First-principles data

DFT-r2SCAN predicts that Ti4Ga2CO [P-3m1, no. 164] has an interband ε2 at 0.5 eV of 62, an interband ε2 at 0.75 eV of 47, an interband ε2 at 1 eV of 37, an interband ε2 at 1.25 eV of 32, an interband ε2 at 1.5 eV of 27 and an interband ε2 at 2 eV of 21.

DFT-r2SCAN gives Nb5Rh4Cu [P4/mmm, no. 123] an interband ε2 at 3 eV of 20 and an interband ε2 at 5 eV of 14.

DFT-r2SCAN predicts that CaRh2Zn2B [P4/mmm] has an interband ε2 at 0.5 eV of 18, an interband ε2 at 0.75 eV of 14, an interband ε2 at 1 eV of 21, an interband ε2 at 1.25 eV of 23, an interband ε2 at 1.5 eV of 21 and an interband ε2 at 2 eV of 13.

DFT-r2SCAN gives CePt4In [F-43m, no. 216] an interband ε2 at 3 eV of 18 and an interband ε2 at 5 eV of 9.6.

DFT-r2SCAN gives ScNiRuZn [Pmmm, no. 47] an interband ε2 at 3 eV of 15 and an interband ε2 at 5 eV of 9.5.

DFT-r2SCAN gives BaPt3GeP [Cmcm, no. 63] an interband ε2 at 0.5 eV of 20, an interband ε2 at 0.75 eV of 12, an interband ε2 at 1 eV of 10, an interband ε2 at 1.25 eV of 16, an interband ε2 at 1.5 eV of 17 and an interband ε2 at 2 eV of 15.

DFT-r2SCAN predicts that LaRhGa11 [C2/m, no. 12] has an interband ε2 at 0.5 eV of 144, an interband ε2 at 0.75 eV of 121, an interband ε2 at 1 eV of 78, an interband ε2 at 1.25 eV of 56, an interband ε2 at 1.5 eV of 47 and an interband ε2 at 2 eV of 30.

DFT-r2SCAN predicts that Sr2Pd5Sn4 [Fmmm, no. 69] has an interband ε2 at 0.5 eV of 66, an interband ε2 at 0.75 eV of 48, an interband ε2 at 1 eV of 33, an interband ε2 at 1.25 eV of 22, an interband ε2 at 1.5 eV of 13 and an interband ε2 at 2 eV of 10.

DFT-r2SCAN predicts that Mg5IrAu2 [Pbam, no. 55] has an interband ε2 at 0.5 eV of 86, an interband ε2 at 0.75 eV of 69, an interband ε2 at 1 eV of 66, an interband ε2 at 1.25 eV of 43, an interband ε2 at 1.5 eV of 31 and an interband ε2 at 2 eV of 20.

DFT-r2SCAN predicts that Ni4Pt4Cu [I4/mmm, no. 139] has an interband ε2 at 3 eV of 12 and an interband ε2 at 5 eV of 5.1.

DFT-r2SCAN predicts that Au4GaSn5 [Immm, no. 71] has an interband ε2 at 3 eV of 9.4 and an interband ε2 at 5 eV of 4.0.

DFT-r2SCAN gives Nb5In [P4/mmm, no. 123] an interband ε2 at 0.5 eV of 69, an interband ε2 at 0.75 eV of 66, an interband ε2 at 1 eV of 57, an interband ε2 at 1.25 eV of 45, an interband ε2 at 1.5 eV of 37 and an interband ε2 at 2 eV of 25.

DFT-r2SCAN gives La3Os [Pnma, no. 62] an interband ε2 at 3 eV of 13 and an interband ε2 at 5 eV of 6.3.

DFT-r2SCAN gives TiTa2Nb [Fm-3m, no. 225] an interband ε2 at 0.5 eV of 54, an interband ε2 at 0.75 eV of 36, an interband ε2 at 1 eV of 24, an interband ε2 at 1.25 eV of 17, an interband ε2 at 1.5 eV of 12 and an interband ε2 at 2 eV of 10.

DFT-r2SCAN gives Li2AuGa [F-43m, no. 216] an interband ε2 at 0.5 eV of 13, an interband ε2 at 0.75 eV of 26, an interband ε2 at 1 eV of 34, an interband ε2 at 1.25 eV of 14, an interband ε2 at 1.5 eV of 7.0 and an interband ε2 at 2 eV of 2.8.

r2SCAN+rVV10 gives BaYPdTe3 [Cmcm] an interband ε2 at 3 eV of 8.6 and an interband ε2 at 5 eV of 7.3.